First-principles data

| compound | symmetry | case | functional | result |
|---|---|---|---|---|
| tetragonal Ti4Nb3Al9 | P4/mmm | -1% biaxial strain in the (001) plane | DFT (PBE) | theoretical band gap 0.00 eV |
| YCl3 | - | ultrathin sheet | SevenNet-0 (machine-learned potential) | formation energy from the elements -2.39 eV atom⁻¹ |
| trigonal WSeTe | P3m1 | at 2 GPa | r²SCAN+rVV10 | electronic density of states at the Fermi level N(EF) 0.251 states/eV per atom; mean Fermi velocity ⟨vF⟩ 3.715 10⁵ m/s |
| tetragonal Co2InSn | P4mm | at 4 GPa | PET-OMat-S (machine-learned potential) | volume 16.1 Å³ per atom |